## γ-barium aluminum pentafluoride (space group #4)
DFT (r2SCAN) results
largest component of the Pockels tensor: 1.86 pm/V
largest EO figure of merit n³r: 6.17 pm/V
largest electro-optic n³r normalised to the permittivity along the field: 0.61 pm/V

## NaZnP (space group #129), free holes
HSE06 + spin-orbit coupling results
thermoelectric power at 300 K and a carrier density of 1e+18 cm⁻³: 576 μV/K
thermoelectric power at 300 K and a carrier density of 1e+19 cm⁻³: 379 μV/K
thermoelectric power at 300 K and a carrier density of 1e+20 cm⁻³: 194 μV/K
thermoelectric power at 300 K and a carrier density of 1e+21 cm⁻³: 65 μV/K

## CaNiF5 (space group #15)
r2SCAN+U results
volume per atom: 13.6 Å³/atom

## Zn2SiO4 (space group I-42m), at 300 K
DFT (r2SCAN) results
wavenumber below which vibrational modes carry 50% of the heat current: 57 cm-1
wavenumber below which vibrational modes carry 90% of the heat current: 116 cm-1